First-principles data

NpPtSrO6 (P-31c)
functional: r²SCAN
average electron effective mass: 6.70 m0

Mn2Sr3N4 (Pnna)
functional: r²SCAN
average electron effective mass: 4.50 m0